We ran DFT (r2SCAN) on CaB4O7 (space group Pmn2_1) and found that its longitudinal piezoelectric e constant maximised over direction is 1.11 C m⁻², its maximum longitudinal piezoelectric strain coefficient is 3.8 pC/N, its maximum shear piezoelectric charge constant is 6.0 pC/N, its hydrostatic charge coefficient dh (absolute value) is 6.0 pC/N, its longitudinal piezoelectric g constant maximised over direction is 40.3 mV m/N and its (k_t²)_max is 4.3 %.